Computed values

GGA-PBE run on TiS2 (Pnma) finished: net spin moment = 0.00 μB/atom